First-principles data

Al8 Mo1 Ti3 [Amm2], neutral V_Ti (site 3 of 3), 36-atom supercell, elemental reference states
functional: r2SCAN
E_form: 1.68 eV

potassium metazirconate (K2ZrO3) [Pnma], neutral V_O (next to 2 Zr), 24-atom supercell, elemental reference states
functional: SevenNet-l3i5 (machine-learned potential)
E_form: 6.15 eV

Ge1 Si5 [Imm2], neutral Si_i, silicon-rich, 30 atoms/cell
functional: SevenNet-0 (machine-learned potential)
E_form: 2.33 eV

S3 Se1 Sn1 Ti1 [P3m1], neutral O_i, +1.6% biaxial (0001) strain, 24-atom supercell, elemental reference states
functional: PBE+D3(BJ)
remark: doubtful: the cells may differ in a second way, such as a distortion that only some of them made, so their differences needn't come from the stated change
E_form: -1.18 eV

Ga2NP [P3m1], neutral N-on-P antisite (site 2 of 3), 36-atom cell, from the pure elements
functional: PBEsol
E_form: -0.78 eV

WMoSe2Te2 [P3m1], neutral W vacancy (site 1 of 2), 36-atom cell, from the pure elements
functional: rev-vdW-DF2
remark: doubtful: it includes the strain energy of another functional's geometry
E_form: 2.90 eV

scandium orthoaluminate (ScAlO3) [R-3], neutral V_O, 40-atom supercell, elemental reference states
functional: LDA
E_form: 7.37 eV

C1 N3 Ti4 [Cmmm], neutral V_N (site 1 of 2), 32-atom supercell, elemental reference states
functional: r2SCAN
E_form: 3.15 eV

Fe1 K1 Se2 [C2/c], neutral V_Fe, 32-atom supercell, elemental reference states
functional: PBE
remark: doubtful: it includes the strain energy of another functional's geometry
E_form: 2.35 eV

Cd1 S2 Zn1 [R3m], neutral V_S (next to 3 Cd and 1 Zn), 28-atom supercell, elemental reference states
functional: PET-MAD-S 1.6 (machine-learned potential)
E_form: 2.18 eV

AlGaB2P4 [P3m1], neutral Ga-on-B antisite (site 2 of 2), 32-atom cell, from the pure elements
functional: MACE-MPA-0 (machine-learned potential)
E_form: -0.39 eV

K1 Li1 O6 Ta2 [R3], neutral K_i, 30-atom supercell, elemental reference states
functional: SevenNet-0 (machine-learned potential)
E_form: -0.14 eV

As3 Rb1 Zn4 [P4/mmm], neutral Zn_As (4-fold site), 32-atom supercell, elemental reference states
functional: PBEsol
E_form: 1.96 eV

Hf2 Se3 Te1 [P2_1/m], neutral V_Se (site 1 of 3), 24-atom supercell, elemental reference states
functional: PBE
remark: doubtful: it includes the strain energy of another functional's geometry
E_form: 3.58 eV

HfWN2 [P-6m2], neutral W vacancy, 36-atom cell, from the pure elements
functional: MACE-MPA-0 (machine-learned potential)
E_form: -0.27 eV

Cd2 Hg1 Te6 Zn3 [P3m1], neutral Te_Zn (site 1 of 3), 36-atom supercell, elemental reference states
functional: PBEsol
remark: doubtful
E_form: 2.40 eV

Ca1 Cu5 [P6/mmm], neutral V_Ca, copper-rich, 36 atoms/cell
functional: PBE
E_form: 1.72 eV

Cd1 Mg2 O6 Zn3 [Cm], neutral Cd_Mg (site 1 of 2), 24-atom supercell, elemental reference states
functional: SevenNet-l3i5 (machine-learned potential)
E_form: 3.49 eV

I1 Mg1 Sc1 Se2 [I-4m2], neutral V_I, 25-atom supercell, elemental reference states
functional: PBE
remark: doubtful: it includes the strain energy of another functional's geometry
E_form: 2.73 eV

Cd1 Mg2 O4 Zn1 [P1], neutral V_O (site 8 of 8), 32-atom supercell, elemental reference states
functional: MACE-MPA-0+D3(BJ) (machine-learned potential)
E_form: 5.32 eV

Al2 Ga3 In1 P6 [P-4m2], neutral Al_P (site 1 of 3), 24-atom supercell, elemental reference states
functional: r2SCAN
remark: doubtful: it includes the strain energy of another functional's geometry
E_form: 3.88 eV

SrCaSTe [R3m], neutral Sr-on-Ca antisite, 28-atom cell, from the pure elements
functional: r2SCAN+D4
remark: doubtful: it includes the strain energy of another functional's geometry
E_form: -0.12 eV

Ba3 O7 Sn1 Zr1 [I4mm], neutral V_Ba (site 1 of 3), 24-atom supercell, elemental reference states
functional: r2SCAN
remark: doubtful: it includes the strain energy of another functional's geometry
E_form: 9.29 eV

orthorhombic tridymite (SiO2) [C2221], neutral Cu interstitial, 36-atom cell, Si-rich
functional: PBEsol
E_form: 3.85 eV